At the transition-state theory on r2SCAN+rVV10 level, the reaction Si-H + NH3 → Si-NH2 + H2 of one molecule with one Si-H bond in hydrogenated amorphous silicon carbide (SiC:H) with 42% H (modelled as Si40C44H60) (at one 1.5 Å bond picked for a low transition state, with the attacked Si bonded to 1 H and 3 C, and the leaving H to 1 Si) (remark: not checked against measurements; the glass is a bond-switching model; other bonds change too; may be several orders of magnitude too high; rough, as the saddle's unstable mode wasn't resolved; no tunnelling or back reaction) shows a log10 of the rate constant in s⁻¹ (once the molecule is beside the bond, 25 °C) of -19.3 and a log10 of the rate per bond in s⁻¹ (in equilibrium with the gas at 1 bar, 25 °C) of -22.2. According to r2SCAN+rVV10, single-atom Ag on a free-standing graphene monolayer with a 4-atom vacancy (central C + 3 first neighbours) (where it lands) (remark: this method missed its lab check) has a distance from the sheet's mid-plane of 1.38 Å.